First-principles data

InGaZnO$_{4}$ (amorphous, low density, 4.75 g/cm³), O atom (bonded to 1 Ga and 2 Zn; 3.97 Å from the defect) at interstitial H (charge -1; as a hydroxyl; nearest metals Ga at 2.4 Å, Zn at 2.7 Å, In at 2.7 Å, In at 2.9 Å and Ga at 2.9 Å) | HSE06 on r2SCAN geometries (remark: such values missed their lab check; a learned potential made the glass; it may ionize in a larger cell; metals trap two of the electrons, and in HSE06 such forms are almost never as stable as charge +1) | ¹⁷O quadrupole coupling constant (C_Q) 5.53 MHz